DFT results

We ran PET-OMAD-S (machine-learned potential) on ordered ZrMo₀.₅W₀.₅Ge₂Si₂ (space group Pmc2₁) (2 + 2 superlattice) and found that its formation energy is -0.3 eV per atom.

We ran PBE on ZrNbCN (space group P4/mmm) (1 + 1 superlattice) and found that its formation energy is -1.1 eV per atom.

When Fe₂CoNi₂ (space group Cm) is calculated with LDA (remark: doubtful: it includes the strain energy of another functional's geometry), the formation energy is 0.1 eV per atom.

When Cd2MgN2 (space group I4/mmm) is calculated with SevenNet-l3i5 (machine-learned potential), the formation energy is 0.4 eV per atom.

When a free-standing 2D crystal of ordered In₀.₅Ga₀.₅O is calculated with r2SCAN+D3(BJ), the formation energy is -1.3 eV per atom.

We ran SevenNet-l3i5 (machine-learned potential) on Co2NiCu (space group P2/m) and found that its formation energy is 0.1 eV per atom.

When Al₃Ga₃Sb₂As₄ (space group Pm) (1 + 1 superlattice) is calculated with r2SCAN (remark: doubtful: it includes the strain energy of another functional's geometry), the formation energy is -0.4 eV per atom.

We ran PET-OMAD-S+D3(BJ) (machine-learned potential) on K4BrClI2 (space group Cm) (1 + 1 superlattice) and found that its formation energy is -1.9 eV per atom.

When YAl2Si2 (space group P-3m1) is calculated with PET-OMat-S (machine-learned potential), the formation energy is -0.4 eV per atom.

We ran r2SCAN on Li2Al3Ag3 (space group Pmmn) (2 + 2 superlattice) and found that its formation energy is -0.1 eV per atom.

We ran PBE+D3(BJ) on a free-standing 2D crystal of SnSiCS and found that its formation energy is 0.3 eV per atom.

We ran LDA on ordered Al₀.₅Ga₀.₅P₀.₅As₀.₅ (space group R3m) (1 + 1 superlattice) (remark: doubtful: it includes the strain energy of another functional's geometry) and found that its formation energy is -0.4 eV per atom.